{"compound": "Cu₅ScSn₂", "space_group": "P4/mmm", "method": "r²SCAN", "number of 3d electrons per scandium atom in filled states": 2.1, "centroid of the occupied Sc 3d PDOS (EF = 0) [eV]": -2.19, "number of 3d electrons per copper atom in filled states": 9.8, "centroid of the occupied Cu 3d PDOS (EF = 0) [eV]": -3.39, "number of 5s electrons per tin atom in filled states": 1.5, "centroid of the occupied Sn 5s PDOS (EF = 0) [eV]": -8.40}
{"compound": "Ir₄Pt₂Rh₃", "space_group": "C2/m", "method": "r²SCAN", "bulk resistivity times mean free path along the axis where the product is largest [×10⁻¹⁶ Ω m²]": 6.53}
{"compound": "Ba2HfO2S2", "space_group": "I4/mmm", "method": "r²SCAN", "me* (DOS) [m₀]": 1.8, "electron effective density of states (Nc) at 300 K [cm⁻³]": 6.2e+19, "E_CB2 − E_CB1 [eV]": 0.00, "hole effective mass mp* [m₀]": 0.79, "effective hole mass for density of states calculations [m₀]": 1.6, "valence-band effective DOS at 300 K [cm⁻³]": 5e+19}
{"compound": "Li3Fe2RhO6", "space_group": "C2/m", "method": "HSE06", "computed direct gap Eg^dir [eV]": 3.04}
{"compound": "Ca₂GaIn₆", "space_group": "Cmmm", "method": "r²SCAN", "average Bader volume of Ca [Å^3]": 15.5, "average Bader volume of In [Å^3]": 29.9, "average Bader volume of Ga [Å^3]": 23.9}
{"compound": "Sc4MgRhIr2", "space_group": "R-3m", "method": "r²SCAN", "DOS at the Fermi level (SOC included) [per eV per atom]": 0.31, "atomization energy per atom with SOC [eV per atom]": 5.36}
{"compound": "Ti₃W", "space_group": "P2₁/m", "method": "r²SCAN", "volume-normalised absorption cross-section of a small spherical particle in water over 400–700 nm [μm²/μm³]": 13, "volume-normalised absorption cross-section of a small spherical particle in water over 700–1350 nm [μm²/μm³]": 5.2}
{"compound": "C₃Nb₄", "space_group": "R3m", "method": "r²SCAN", "NN Nb–C separation [angstrom]": 2.15}
{"compound": "MgScSe2", "space_group": "R-3m", "method": "r²SCAN", "atomic volume [Å3/atom]": 20.5}
{"compound": "Bi₂La₄SeTe", "space_group": "P2/m", "method": "r2SCAN+rVV10", "enthalpy of formation [eV per atom]": -1.67}
{"compound": "Ni₃SiY", "space_group": "P4mm", "method": "r²SCAN", "ε″ (interband, 3 eV)": 9.5, "ε″ (interband, 5 eV)": 5.7}
{"compound": "Fr3NaCl4", "space_group": "Amm2", "method": "r2SCAN+rVV10", "number of 3p electrons per chlorine atom in filled states": 5.8, "VBM-referenced center of mass of the occupied Cl 3p partial DOS [eV]": -0.47}
{"compound": "Sr(BF4)Br", "space_group": "Pmn21", "method": "r²SCAN", "enthalpy of formation [eV per atom]": -3.24}
{"compound": "Ca₂InS₄", "space_group": "P1̄", "method": "r²SCAN", "E above hull [meV per atom]": 69, "cohesive energy Ec [eV per atom]": 4.24, "crystal density [g cm⁻³]": 3.24}
{"compound": "CaCuZn₁₁", "space_group": "C2/m", "method": "r²SCAN", "ε″ (interband, 3 eV)": 12, "ε″ (interband, 5 eV)": 4.1}
{"compound": "Ge₂In₂La", "space_group": "P3̄m1", "method": "r²SCAN", "C11 [GPa]": 82.1, "C12 [GPa]": 57.1, "C13 [GPa]": 39.8, "C33 [GPa]": 97.2, "C44 [GPa]": 40.7, "C14 [GPa]": 7.4}